DFT results

| Compound | Space group | Functional | Remark | Result |
|---|---|---|---|---|
| Ta3B4 | Immm | optB88-vdW//rev-vdW-DF2 | not checked against measurements | harmonic formation free energy at 200 °C -0.711 eV atom⁻¹; harmonic formation free energy at 300 °C -0.708 eV atom⁻¹; harmonic formation free energy at 400 °C -0.705 eV atom⁻¹ |
| N6Ta5 | #193 | r2SCAN+rVV10//rev-vdW-DF2 | not checked against measurements | G_f at 200 °C vs. solid Ta and N2 gas at 1 bar (harmonic) -1.118 eV atom⁻¹; G_f at 300 °C vs. solid Ta and N2 gas at 1 bar (harmonic) -1.065 eV atom⁻¹; G_f at 400 °C vs. solid Ta and N2 gas at 1 bar (harmonic) -1.013 eV atom⁻¹ |
| NiAs-type PV | - | rev-vdW-DF2 | not checked against measurements | ΔG_f(200 °C) in the harmonic approximation, relative to solid V and black P -0.811 eV atom⁻¹; ΔG_f(300 °C) in the harmonic approximation, relative to solid V and black P -0.802 eV atom⁻¹; ΔG_f(400 °C) in the harmonic approximation, relative to solid V and black P -0.794 eV atom⁻¹ |
| NbO2 | #88 | r2SCAN+rVV10//rev-vdW-DF2 | not checked against measurements | G_f at 200 °C vs. solid Nb and O2 gas at 1 bar (harmonic) -2.527 eV atom⁻¹; G_f at 300 °C vs. solid Nb and O2 gas at 1 bar (harmonic) -2.464 eV atom⁻¹; G_f at 400 °C vs. solid Nb and O2 gas at 1 bar (harmonic) -2.402 eV atom⁻¹ |
| Hf2Al | I4/mcm | optB88-vdW//rev-vdW-DF2 | not checked against measurements | harmonic formation free energy at 200 °C -0.244 eV atom⁻¹; harmonic formation free energy at 300 °C -0.241 eV atom⁻¹; harmonic formation free energy at 400 °C -0.239 eV atom⁻¹ |
| F3Pd | #167 | r2SCAN+rVV10//rev-vdW-DF2 | not checked against measurements; counts from a falsely ferromagnetic state of an element; open d shells are described poorly without a U | G_f at 200 °C vs. solid Pd and F2 gas at 1 bar (harmonic) -1.189 eV atom⁻¹; G_f at 300 °C vs. solid Pd and F2 gas at 1 bar (harmonic) -1.131 eV atom⁻¹; G_f at 400 °C vs. solid Pd and F2 gas at 1 bar (harmonic) -1.074 eV atom⁻¹ |
| F5Mo | #12 | r2SCAN+rVV10//rev-vdW-DF2 | not checked against measurements; has imaginary modes; open d shells are described poorly without a U | G_f at 200 °C vs. solid Mo and F2 gas at 1 bar (harmonic) -2.384 eV atom⁻¹; G_f at 300 °C vs. solid Mo and F2 gas at 1 bar (harmonic) -2.323 eV atom⁻¹; G_f at 400 °C vs. solid Mo and F2 gas at 1 bar (harmonic) -2.262 eV atom⁻¹ |
| gamma-Ni31Si12 | - | RPBE//rev-vdW-DF2 | not checked against measurements | harmonic formation free energy at 200 °C -0.473 eV atom⁻¹; harmonic formation free energy at 300 °C -0.476 eV atom⁻¹; harmonic formation free energy at 400 °C -0.478 eV atom⁻¹ |
| L12 Al3Sc | Pm-3m | RPBE//rev-vdW-DF2 | not checked against measurements | harmonic formation free energy at 200 °C -0.411 eV atom⁻¹; harmonic formation free energy at 300 °C -0.405 eV atom⁻¹; harmonic formation free energy at 400 °C -0.399 eV atom⁻¹ |
| Al9Ir2 | #14 | r2SCAN+rVV10//rev-vdW-DF2 | not checked against measurements | harmonic formation free energy at 200 °C -0.518 eV atom⁻¹; harmonic formation free energy at 300 °C -0.516 eV atom⁻¹; harmonic formation free energy at 400 °C -0.513 eV atom⁻¹ |
| rock-salt TiN | Fm-3m | optB88-vdW//rev-vdW-DF2 | not checked against measurements | G_f at 200 °C vs. solid Ti and N2 gas at 1 bar (harmonic) -1.696 eV atom⁻¹; G_f at 300 °C vs. solid Ti and N2 gas at 1 bar (harmonic) -1.647 eV atom⁻¹; G_f at 400 °C vs. solid Ti and N2 gas at 1 bar (harmonic) -1.599 eV atom⁻¹ |
| PSc3 | #62 | rev-vdW-DF2 | not checked against measurements | ΔG_f(200 °C) in the harmonic approximation, relative to solid Sc and black P -0.837 eV atom⁻¹; ΔG_f(300 °C) in the harmonic approximation, relative to solid Sc and black P -0.834 eV atom⁻¹; ΔG_f(400 °C) in the harmonic approximation, relative to solid Sc and black P -0.832 eV atom⁻¹ |